Relaxed structures from a DFT study of the reaction Ni(dmap)* → Ni* + dmap* on Ni/Si-terminated NiSi(111) precovered with 10.4 O per nm²

They can include metastable forms and reference structures, such as a clean host or a free molecule. Learned potentials proposed many of the starting structures, and made any amorphous part.

A slab (Ni42O12Si48), relaxed in rev-vdW-DF2 with the first 51 atoms held:
102
Lattice="12.2077 0 0 -3.6401 9.4845 0 0 0 27.5" pbc="T T F"
Si 10.925 0.632 6
Si 5.643 3.794 6
Si 0.36 6.955 6
Ni 10.224 2.833 6.214
Ni 4.942 5.995 6.214
Ni -0.341 9.156 6.214
Si 5.426 0.475 6.349
Si 0.144 3.637 6.349
Si 7.069 6.798 6.349
Si 1.746 1.488 6.425
Si 8.671 4.65 6.425
Si 3.389 7.811 6.425
Ni 3.874 2.291 6.56
Ni -1.409 5.453 6.56
Ni 5.516 8.614 6.56
Si 8.455 1.331 6.774
Si 3.172 4.492 6.774
Si -2.11 7.654 6.774
Ni 6.365 2.25 7.511
Ni 1.083 5.412 7.511
Ni 8.008 8.573 7.511
Ni -0.119 1.743 7.78
Ni 6.806 4.905 7.78
Ni 1.523 8.066 7.78
Si 9.998 2.662 8.517
Si 4.716 5.824 8.517
Si -0.567 8.985 8.517
Ni 2.372 1.702 8.731
Ni 9.297 4.863 8.731
Ni 4.015 8.025 8.731
Si 6.102 0.357 8.942
Si 4.499 2.505 8.866
Si 0.82 3.518 8.942
Si -0.783 5.667 8.866
Si 7.745 6.68 8.942
Si 6.142 8.828 8.866
Ni 8.229 1.16 9.077
Ni 2.947 4.321 9.077
Ni -2.336 7.483 9.077
Si 0.603 0.2 9.291
Si 7.528 3.361 9.291
Si 2.246 6.522 9.291
Ni 10.721 1.119 10.028
Ni 5.438 4.28 10.028
Ni 0.156 7.441 10.028
Ni 4.236 0.612 10.296
Ni -1.046 3.773 10.296
Ni 5.879 6.934 10.296
Si 2.147 1.531 11.033
Si 9.072 4.692 11.033
Si 3.789 7.854 11.033
Ni 1.419 3.7 11.189
Ni 8.425 6.862 11.155
Ni 6.727 0.564 11.293
Si 5.076 2.393 11.296
Si 6.941 8.697 11.254
Si 3.492 4.571 11.424
Si 8.838 1.386 11.479
Si -0.035 5.476 11.468
Ni -3.167 9.446 11.508
Ni 7.298 3.147 11.634
Ni 2.038 6.343 11.57
Si -1.715 7.65 11.616
Si -0.297 2.272 11.846
Si 6.689 5.391 11.819
Si 1.352 8.644 11.855
Ni 2.953 0.031 12.531
Ni 9.727 3.159 12.643
Ni 4.4 6.338 12.552
Ni -1.899 5.561 12.739
Ni 4.967 8.836 12.764
Ni 10.595 0.82 12.869
Ni 3.119 2.696 12.885
Ni 5.247 4.052 12.866
Ni 6.738 7.262 12.918
Ni 0.073 7.13 13.015
Ni 5.518 1.647 13.328
Si 1.107 2.549 13.843
Si 2.336 6.846 13.839
Si 7.293 3.171 13.931
Si 7.072 0.243 14.016
Ni 1.381 8.887 14.136
Si 3.675 4.353 14.437
Si 2.112 0 14.625
O 0.34 3.774 14.623
O 0.888 1.137 14.725
Si -1.286 4.118 14.674
Si 7.584 6.115 14.674
Si -2.252 6.556 14.748
Si 9.68 1.605 14.785
O 7.943 1.786 14.85
Si 6.123 8.309 14.761
Si 4.021 1.898 14.868
O 2.761 5.638 14.938
O 7.433 4.468 14.969
O -2.087 8.097 15.3
O 10.278 2.875 15.611
O 9.861 0.193 15.684
O 3.283 0.651 15.675
O 4.001 3.338 15.743
O -1.457 5.449 15.688
O 6.592 7.025 15.735
